Calculated properties

[PBE+D3] α-SnO in P4/nmm: enthalpy of formation = -1.2 eV atom⁻¹; vs expt.: formation enthalpy -68.4 kcal/mol (single crystal, 298 K)
[SevenNet-0 (machine-learned potential)] ordered W₀.₅Mo₀.₅S₀.₅Te₁.₅ in P3m1, #156, neutral vacant sulfur site (Va_{S}), biaxially strained by +2.4% in the (0001) plane (ordered-cell indices), supercell of 24 atoms, chemical potentials of the pure elements (remark: doubtful: it includes the strain energy of another functional's geometry): E_f = 2.9 eV
[PBE0@PBE] zabuyelite (Li₂CO₃) in C2/c, #15, (001) surface plane, 5.6-Å-thick slab: electron affinity (EA) = 0.4 eV
[DFT (PBEsol)] ThSb2, (100) film, about 9 Å thick, with P for the outermost Sb: computed Eg = 0.0 eV
[DFT (r2SCAN)] RuPtGeSi in P21, (001) surface, 14.8 Å film: mean NN distance = 2.373 Å, film thickness t from the outermost nuclear positions = 14.55 Å, shortest interatomic distance d_min = 2.300 Å
[DFT (PBEsol)] VWCN in R3m, #160, (11-20) surface plane, 4.6-Å-thick slab (remark: doubtful: it includes the strain energy of another functional's geometry): surface formation energy = 2.8 J/m^2
[DFT-LDA] ScCuSi in P31m, #157: near-Fermi-level density of states (DOS, window half-width ≈ 0.4 eV) = 0.248 states/eV per atom
[DFT (PBE)] ilmenite-type ZnSnO3 in R-3, (0001) surface, 4.8 Å film: mean NN distance = 1.955 Å, film thickness t from the outermost nuclear positions = 2.866 Å, shortest interatomic distance d_min = 1.921 Å
[SCAN] PbCd2SeTe2 in Cm: computed widest gap in the density of states around EF = 1.312 eV, computed gap between the highest occupied and lowest unoccupied levels = 1.312 eV
[DFT-LDA] PtPdSi₂ in Pmc2₁, #26, (010) surface plane, 11.9-Å-thick slab: near-Fermi-level density of states (DOS, window half-width ≈ 0.2 eV) = 0.496 states/eV per atom
[DFT (PBEsol)] AuCuSn₂ in P-6m2, #187, (11-20) surface plane, 4.2-Å-thick slab: surface formation energy = 0.8 J/m^2
[B3LYP+D3(BJ)-ATM] VOCl in Pmmn, #59, biaxially strained by +1.5% in the (001) plane: computed widest gap in the density of states around EF = 2.619 eV, computed gap between the highest occupied and lowest unoccupied levels = 2.619 eV, highest spin moment of any atom = 1.544 μ_B; vs expt.: unstrained VOCl (Pmmn): band gap 2.1 eV; unstrained VOCl (orthorhombic, Pmmn): ordered moment 1.48 μB (for V, 4 K)
[DFT (PBEsol)] ZnFeTe₂ in P-3m1, #164, (11-20) surface plane, 10.4-Å-thick slab (remark: doubtful): near-Fermi-level density of states (DOS, window half-width ≈ 0.2 eV) = 0.641 states/eV per atom
[PET-OMat-S+D3(BJ) (machine-learned potential)] ordered Cd₀.₅Hg₀.₅S₀.₅Te₀.₅ in R3m, #160, (11-20) surface plane, 8.7-Å-thick slab: surface formation energy = 0.3 J/m^2
[revPBE+D3(BJ)] ZnSiPAs in R3m, #160, neutral antisite arsenic on the zinc sublattice (As_{Zn}), 28-atom supercell, referenced to the pure elements (remark: doubtful: it includes the strain energy of another functional's geometry): E_f = 2.0 eV
[DFT (PBEsol)] InGa2N3 in Cmc21: V/N = 13 Å3/atom
[r2SCAN+D4] ordered Sb₂Se₁.₅Te₀.₅S in Cm, #8 (remark: doubtful: it includes the strain energy of another functional's geometry): alloy formation enthalpy from the P-1 parent compounds Sb₄Se₃Te₃ and Sb₄Se₃S₃ = -11.44 meV/atom
[DFT (PBE)] CaCdSn2O6 in R3: computed Eg = 1.8 eV
[DFT-LDA] WMo in Imma, (001) surface, 13.3 Å film: WF = 5.0 eV
[DFT-LDA] Ga₂GeSiO₇ in Cm, #8, (010) surface plane, 4.1-Å-thick slab: computed Eg^dir = 0.537 eV
[PBE+D3(BJ)] ordered W₀.₅Mo₀.₅Se₂ in Pmma, #51, 2D form, thickness 1 layer: ionisation energy = 5.2 eV
[LAK] TiMo₃N₄ in P-3m1, #164, biaxially strained by +2% in the (0001) plane: near-Fermi-level density of states (DOS, window half-width ≈ 0.4 eV) = 0.396 states/eV per atom
[DFT (PBEsol)] RuCuAg in I4mm, #107, neutral carbon interstitial (Cᵢ), supercell of 27 atoms: near-Fermi-level density of states (DOS, window half-width ≈ 0.4 eV) = 0.786 states/eV per atom
[DFT-LDA] face-centered cubic Ir, neutral nitrogen interstitial (Nᵢ), supercell of 27 atoms: near-Fermi-level density of states (DOS, window half-width ≈ 0.4 eV) = 0.902 states/eV per atom